First-principles data

4H-SiC(1-100)/SiO2 interface structure, Si atom (bonded to 4 O at 1.58 to 1.84 Å; 3.2 Å from the defect's centre; 5.9 Å into the amorphous SiO2 from the other interface) at an O vacancy (charge +2; 4.6 Å into the amorphous SiO2 from the interface) in a stack | r2SCAN ΔSCF on HSE06 geometries (remark: atoms' shifts narrowly missed their lab check; one small model of the interface; atoms move off their sites; a final state kept from drawing electrons into an empty level; the frozen core made Si's shifts 12% too large in test molecules; not converged with the cell's size) | E_B(Si 2p, with defect) − E_B(Si 2p, same atom without defect) 1.56 eV
SiO2 on Si0.75Ge0.25(001) strained to Si, Si atom (bonded to 2 Si at 2.34 to 2.36 Å and 1 Ge at 2.49 Å; 2.1 Å from the defect's centre; 7.8 Å into the Si0.75Ge0.25 from the interface) at a Si vacancy (charge -1; spin moment 1 μB; 8.9 Å into the Si0.75Ge0.25 from the interface) in a stack | r2SCAN ΔSCF on HSE06 geometries (remark: atoms' shifts narrowly missed their lab check; one small model of the interface; the alloy is an ordered stand-in; the mean of any spin-split line; the frozen core made Si's shifts 12% too large in test molecules) | E_B(Si 2p, with defect) − E_B(Si 2p, same atom without defect) -0.62 eV
4H-silicon carbide, nearest-neighbor S_C–B_C pair, 4H polytype, charge -1, on the C site with 4 Si at 1.88 to 1.90 Å and the C site with 4 Si at 1.89 Å, atom: Si with 2 C at 1.85 to 1.86 Å, 1 B at 1.87 Å and 1 S at 2.18 Å, 1.9 Å from the defect | HSE06 ΔSCF on r2SCAN geometries (remark: such values missed their lab check; the frozen core may make Si's shifts 10 to 20% too large) | silicon 2p core-electron binding energy minus its value at the same site in the defect-free lattice -0.56 eV | Si 2p BE shift referenced to the mean over Si sites in the pristine host -0.54 eV
monoclinic HfO2(001) on amorphous SiO2, Si atom (bonded to 3 O at 1.60 to 1.64 Å and 1 N at 1.85 Å; bonded to the added N; 1.3 Å into the amorphous SiO2 from the interface) at an O vacancy with added N (charge +3; 0.6 Å into the amorphous SiO2 from the interface) in a stack | r2SCAN ΔSCF on HSE06 geometries (remark: atoms' shifts narrowly missed their lab check; one small model of the interface; includes a wider rearrangement of the stack; atoms move off their sites; the atoms were relaxed in a higher electronic state; a final state kept from drawing electrons into an empty level; the frozen core made Si's shifts 12% too large in test molecules) | silicon 2p binding energy minus its average over the interior of the amorphous SiO2 lacking the defect 0.63 eV